Computed values

PrNiZn (P-62m), neutral Zn vacancy, Zn-rich by r2SCAN -> unrelaxed formation energy 1.64 eV
MnSiN2 (Pna21), neutral Si vacancy, Si-rich by r2SCAN -> unrelaxed formation energy 10.87 eV
Zr3GeO8 (I-42m), neutral Zr-site vacancy, site 4d at 0 0.5 0.25, Zr-rich by r2SCAN -> unrelaxed formation energy 18.46 eV, change of net moment 2 μB
Hf3NbO (Pm-3m), neutral Nb vacancy, Nb-rich by r2SCAN -> unrelaxed formation energy 3.17 eV